Q: What does RPBE ΔSCF on r2SCAN+rVV10 geometries give for a surface Ti atom (bonded to 8 Si, and to Si and Br of the adsorbate; level with the adsorbate-free surface's top heavy atom; one of 2 alike) beside reacted SiBr4 (split into Br2Si (on Si and Ti) and 2 × Br (on Ti)) on pristine C54 TiSi2(001) (coverage 0.64 × 10¹⁴ cm⁻²) (remark: its lab check passed, but had no case like this; the thin slab distorts; the surface is metastable, as it has a lower form; other products may be lower)?
A: The E_B(Ti 2p3/2) − E_B(substrate Ti 2p3/2) is 0.40 eV.

Task: estimate the HSE06 ΔSCF on r2SCAN+rVV10 geometries result for a Ti atom (in C7H11NTi; bonded to N and 5 C, and to 2 O of the surface) of the adsorbed product of the step O-H* + O-Ti(C5H5)(NMe2)2* → (O)2Ti(C5H5)(NMe2)* + HNMe2 (earlier: TiCp(NMe2)3 binds at O-H and loses NMe2 as HNMe2) on (001)-oriented anatase TiO2 after surface hydroxylation (4.7 × 10¹⁴ terminal OH groups/cm²) (coverage 0.78 × 10¹⁴ cm⁻²) (remark: not checked against measurements; the real surface's full reconstruction is left out; the product may have lower forms; less sure for a transition metal in a compound).
Answer: core-level Ti 2p3/2 binding-energy shift (relative to Ti bonded to 3 N and 5 C in gaseous TiCp(NMe2)3) 1.22 eV